DFT results

crystal, space group, functional, result
YbCuAl2, R-3m, r2SCAN meta-GGA, average on-site IFC (Yb) 87 N/m; average on-site IFC (Cu) 73 N/m; average on-site IFC (Al) 111 N/m
PdP3, Im-3, r2SCAN meta-GGA, average on-site IFC (Pd) 164 N/m; average on-site IFC (P) 182 N/m
ordered ZnSe0.2S0.8, I-4m2, r2SCAN meta-GGA, average on-site IFC (Zn) 110 N/m; average on-site IFC (Se) 155 N/m; average on-site IFC (S) 152 N/m
AgCuHgSnTe4, I-4, r2SCAN+rVV10, average on-site IFC (Ag) 55 N/m; average on-site IFC (Cu) 71 N/m; average on-site IFC (Hg) 57 N/m; average on-site IFC (Sn) 137 N/m; average on-site IFC (Te) 110 N/m
C2H10Li2N2O8S2, C2/c, r2SCAN+rVV10, average on-site IFC (Li) 83 N/m; average on-site IFC (C) 848 N/m; average on-site IFC (O) 360 N/m; average on-site IFC (N) 985 N/m; average on-site IFC (H) 248 N/m; average on-site IFC (S) 1245 N/m
Ba3(BO3)P, P6_3/mmc, r2SCAN meta-GGA, average on-site IFC (Ba) 81 N/m; average on-site IFC (B) 579 N/m; average on-site IFC (P) 52 N/m; average on-site IFC (O) 266 N/m
trirutile CoTa2O6, -, r2SCAN+U, average on-site IFC (Co) 151 N/m; average on-site IFC (Ta) 446 N/m; average on-site IFC (O) 228 N/m
Cd2P3Cl, C2/c, r2SCAN meta-GGA, average on-site IFC (Cd) 84 N/m; average on-site IFC (P) 208 N/m; average on-site IFC (Cl) 36 N/m